DFT results

Calculations on an ordered monolayer of the thiol C6H6S (R-SH → RS* + ½ H2, R = phenyl) on (110) face of bare molybdenum (molecular coverage 3.58 nm⁻², 1 per periodic cell) with rev-vdW-DF2 (remark: this kind of calculation missed its lab check; such changes were mostly too negative) yield a work function shift ΔΦ on coating of -1.15 eV.
Calculations on an ordered monolayer of the carboxylic acid C7H6O2 (R-COOH → RCOO* + ½ H2, R = phenyl) on (111) face of bare copper (molecular coverage 5.21 nm⁻², 2 per periodic cell) with rev-vdW-DF2 (remark: this kind of calculation missed its lab check; such changes were mostly too negative) yield a work function shift ΔΦ on coating of -1.67 eV.
Calculations on an ordered monolayer of the sulfonic acid C12H26O3S (R-SO3H → RSO3* + H*, R = dodecyl, H* on a surface anion) on clean monoclinic HfO2(-111) (molecular coverage 2.29 nm⁻², 1 per periodic cell) with r2SCAN+rVV10 on rev-vdW-DF2 geometries (remark: this kind of calculation missed its lab check; such changes were mostly too negative) yield a change in work function after coating, taken as the vacuum-level step with band bending neglected of -1.30 eV.
With rev-vdW-DF2, we obtain for an ordered monolayer of the alcohol C12H26O (R-OH → RO* + H*, R = dodecyl, H* on a surface anion) on bare (0001) surface of α-Al2O3 (molecular coverage 5.11 nm⁻², 1 per periodic cell) (remark: this kind of calculation missed its lab check; such changes were mostly too negative) a change in work function after coating, taken as the vacuum-level step with band bending neglected of 1.28 eV.
Calculations on an ordered monolayer of the phosphonic acid C11H25O3P (R-PO(OH)2 → RPO3H* + H*, R = undecyl, H* on a surface anion) on adsorbate-free anatase TiO2(101) (molecular coverage 5.17 nm⁻², 2 per periodic cell) with r2SCAN+rVV10 on rev-vdW-DF2 geometries (remark: this kind of calculation missed its lab check; such changes were mostly too negative; protons moved, so the layer isn't quite the equation's product) yield a change in work function after coating, taken as the vacuum-level step with band bending neglected of -1.43 eV.
With optB88-vdW on rev-vdW-DF2 geometries, we obtain for an ordered monolayer of the sulfonic acid C8H18O3S (R-SO3H → RSO3* + ½ H2, R = octyl) on bare W(110) (4.04 molecules per nm², 2 per cell) (remark: this kind of calculation missed its lab check; such changes were mostly too negative; noisy by about 0.05 eV) a work function shift ΔΦ on coating of -3.24 eV.
Calculations on an ordered monolayer of the amine C12H27N (R-NH2 → RNH2*, R = dodecyl) on bare Ru(0001) (5.29 molecules per nm², 1 per cell) with optB88-vdW on rev-vdW-DF2 geometries (remark: this kind of calculation missed its lab check; such changes were mostly too negative; noisy by about 0.05 eV) yield a work function shift ΔΦ on coating of -3.18 eV.